DFT results

[DFT (r2SCAN)] CLa in I4/mmm, No. 139: electronic density of states near the Fermi level (within about 0.4 eV) = 0.509 states/eV per atom
[DFT (PBEsol)] PtSnTe4 in Imma, No. 74: electronic density of states near the Fermi level (within about 0.4 eV) = 0.472 states/eV per atom, G_Hill = 13.23 GPa, aggregate Young's modulus Y (VRH) = 33.59 GPa, ν (Hill average) = 0.270, longitudinal wave velocity of the polycrystalline aggregate = 2.362 km/s, transverse sound velocity v_t of the polycrystalline aggregate = 1.326 km/s